MoOCl4* + B* → MoOCl3* + BCl* on Mo(321) (16.2 B/nm² precoverage), surface cell area 1.11 nm²
functional: harmonic transition-state theory on r2SCAN+rVV10//rev-vdW-DF2
remark: the same calculation in rev-vdW-DF2 missed its lab check on clean surfaces' barriers; it may split as it lands; the surface itself rearranges; the search may have missed a lower arrangement of the layer; may be too fast, as any rise to the separated fragments isn't counted
log10 k_fwd (s⁻¹ per site, unit coverages) at 200 °C: -1.3
log10 k_fwd (s⁻¹ per site, unit coverages) at 300 °C: 1.2
log10 k_fwd (s⁻¹ per site, unit coverages) at 400 °C: 2.9

reaction AlH(N(CH3)2)2* → Al(N(CH3)2)2* + H* on Al/Cu-terminated θ-CuAl2(101)
functional: harmonic transition-state theory on optB88-vdW//rev-vdW-DF2
remark: the same calculation in rev-vdW-DF2 missed its lab check on barriers
decadic logarithm of the forward rate coefficient in s⁻¹ at 200 °C: 7.6
decadic logarithm of the forward rate coefficient in s⁻¹ at 300 °C: 8.9
decadic logarithm of the forward rate coefficient in s⁻¹ at 400 °C: 9.8
log10 of the reverse reaction rate per site in s⁻¹ at unit coverages and 300 °C: 11.2
log10 of the reaction probability per incident gas molecule at 300 °C: 0.0

CHC(O)CHCC(ads) → CCCHC(C)O(ads) + H(ads) on the Rh(100) surface
functional: harmonic transition-state theory on RPBE//rev-vdW-DF2
decadic logarithm of the forward rate coefficient in s⁻¹ at 200 °C: 9.7
decadic logarithm of the forward rate coefficient in s⁻¹ at 300 °C: 10.5
decadic logarithm of the forward rate coefficient in s⁻¹ at 400 °C: 11.1
log10 of the reverse reaction rate per site in s⁻¹ at unit coverages and 300 °C: 6.9

fragmentation of adsorbed Si3H8 into adsorbed SiH3SiHSiH3 and one hydrogen adatom on the Si-terminated (111) face of C54 TiSi2 precovered with bromine at an areal density of 8.8 atoms/nm², surface cell area 1.36 nm²
functional: harmonic transition-state theory on r2SCAN+rVV10//rev-vdW-DF2
remark: the same calculation in rev-vdW-DF2 missed its lab check on clean surfaces' barriers; the surface itself rearranges; the layer rearranges into a lower form than its reference; it may split as it lands; the layer has a lower arrangement that the search missed; counts from the reactant's rearranged layer; the top may be too high, as its layer is in a higher form than the reactant's; the search may have missed a lower arrangement of the layer; may include a further rebuilding of the surface; the layer is metastable
decadic logarithm of the forward rate coefficient in s⁻¹ at 200 °C: -11.7
decadic logarithm of the forward rate coefficient in s⁻¹ at 300 °C: -7.7
decadic logarithm of the forward rate coefficient in s⁻¹ at 400 °C: -4.9